Within r²SCAN, Sb on Si's site next to Zn on Si's site in diamond cubic Si (Fd-3m) is found to have a transition level above valence band (0/-1) of 0.17 eV.
RbNbOBr2Cl2 (C2) was studied in r²SCAN+rVV10, where its volume equals 27.0 Å³/atom.
Within HSE06, a hydrogen interstitial defect (H_i) in Ca3MgO4 (Cmmm, no. 65) is found to have a transition level above valence band (+1/-1) of 3.83 eV and a transition level below conduction band (+1/-1) of 1.78 eV.
A substitutional oxygen impurity at the tellurium site (O_Te) in scandium(III) telluride (Fddd, no. 70) (16e position (0.38, 0.12, 0.12), grown under conditions most conducive to this defect) was studied in r²SCAN+rVV10 with HSE06 band edges, where its formation energy with Fermi level in mid gap equals 1.28 eV.
A substitutional germanium impurity at the silicon site paired with a substitutional beryllium impurity at the silicon site (Ge_Si–Be_Si) in 4H-silicon carbide was studied in HSE06 (remark: Be_Si–Ge_Si(+1) may not be converged; at or just beyond a band edge in HSE06), where its transition level above valence band (+1/0) equals -0.08 eV and its transition level below conduction band (+1/0) equals 3.22 eV.
Within HSE06, a vacant strontium site (Vac_Sr) in Sr3ScP3 (P21/c, no. 14) (atomic position 4e: 0.31, 0.74, 0.79) (remark: further charges may be stable) is found to have a transition level above valence band (+3/+2) of 0.33 eV, a transition level below conduction band (+3/+2) of 2.02 eV, a transition level above valence band (+2/-2) of 0.75 eV and a transition level below conduction band (+2/-2) of 1.60 eV.
A (-111) slab of C12H36AgBiI12N4 (P-1, no. 2) (outermost layer H (out of C2NH), subsurface half a plane of C2H6I2, H, H, HI, C2N (out of C2NH) and C) was studied in r²SCAN+rVV10, where its surface energy equals 0.20 J/m2.
A (001) slab of PtTi4S8 (C2/m, no. 12) (outermost layer 2 S, subsurface PtTi2) was studied in r²SCAN, where its work function equals 5.21 eV.
Ba on Cs's site in Cs2ZrF6 (P-3m1) (in the growth that favours it most) was studied in r²SCAN with HSE06 band edges (remark: further charges may be stable), where its formation energy with Fermi level in mid gap equals -1.92 eV.
A (001) slab of AgSiTeO6 (C2/c, no. 15) (outermost layer half a plane of Ag, subsurface 3 O) was studied in r²SCAN, where its moment within spheres of topmost atoms (Ag) equals 0.04 μB.
Cu vacancy in Cu2InAlS4 (I-4) (site 2c at 0 0.5 0.25) was studied in HSE06, where its transition level above valence band (0/-1) equals 0.14 eV and its transition level below conduction band (0/-1) equals 1.92 eV.
A (010) slab of Ag2SnGeS4 (Pmn21, no. 31) (outermost layer 2 S, subsurface 2 Ag) was studied in r²SCAN, where its tensile surface stress averaged over directions equals 0.2 N/m.
Th(C2O4)2·2H2O (C2/c, no. 15) was studied in HSE06, where its computed layer band gap equals 5.18 eV.
A zinc-on-yttrium antisite defect (Zn_Y) in Y2ZnS4 (Pnma, no. 62) (Wyckoff position 4a at (0, 0, 0), chemical potentials most favourable to the defect) was studied in r²SCAN with HSE06 band edges, where its formation energy with Fermi level at valence band top (charge +3) equals 0.18 eV, its formation energy with Fermi level at valence band top (charge +2) equals 0.86 eV, its formation energy with Fermi level at valence band top (charge +1) equals 1.55 eV, its formation energy with Fermi level at valence band top (charge 0) equals 1.93 eV and its formation energy with Fermi level at valence band top (charge -1) equals 2.65 eV.
The (Ga_Mg + Mg_Ga) defect complex in Mg2GaPN4 (Pmn21, no. 31) (charge: 0) was studied in r²SCAN, where its energy to exchange two nearby atoms equals 0.17 eV.
Y3SeBr4Cl3 (P3m1) was studied in r²SCAN+rVV10, where its computed band gap equals 3.54 eV.